When C12H8F2N2O2 [P-1] is calculated with r²SCAN+rVV10, the 2p-projected electron count per N site in the occupied bands is 3.4, the nitrogen 2p band centre (filled states only, valence band top at zero) is -4.87 eV, the 2p-projected electron count per F site in the occupied bands is 5.2 and the fluorine 2p band centre (filled states only, valence band top at zero) is -6.85 eV.

We ran DFT (r2SCAN) on Ca₂Pd₄Sn₃Bi [P4̄m2] and found that its 6s-projected electron count per Bi site in the occupied bands is 1.8, its EF-referenced center of mass of the occupied Bi 6s partial DOS is -11.24 eV, its 6p-projected electron count per Bi site in the occupied bands is 3.4 and its EF-referenced center of mass of the occupied Bi 6p partial DOS is -3.37 eV.

When La₃Rh₂Sn₇ [Cmmm] is calculated with DFT (r2SCAN), the D(EF) is 0.52 per eV per atom.

We ran DFT (r2SCAN) on Pd6PtZn [Fm-3m] and found that its Drude plasma frequency is 6.25 eV, its √⟨v_F²⟩ is 4.14 ×10⁵ m/s and its interconnect figure of merit ρλ is 6.19 ×10⁻¹⁶ Ω m².

We ran DFT (r2SCAN) on NdRhSi₂ [Cmcm] and found that its single-crystal elastic constant C11 is 184 GPa, its single-crystal elastic constant C12 is 85.9 GPa, its single-crystal elastic constant C13 is 84.0 GPa, its single-crystal elastic constant C22 is 224 GPa, its single-crystal elastic constant C23 is 106 GPa and its single-crystal elastic constant C33 is 191 GPa.

When monoclinic CeTaO₄ is calculated with r²SCAN+U, the 2p-projected electron count per O site in the occupied bands is 4.8 and the oxygen 2p band centre (filled states only, valence band top at zero) is -4.82 eV.

We ran DFT (r2SCAN) on MgTiZn₂ [P4/mmm] and found that its ΔEf is -0.17 eV per atom.

When Ta2VSn [Ama2] is calculated with DFT (r2SCAN), the Ta–V nearest-neighbor distance is 2.59 angstrom, the distance between nearest tantalum atoms is 2.62 angstrom and the V–Sn nearest-neighbor distance is 2.87 angstrom.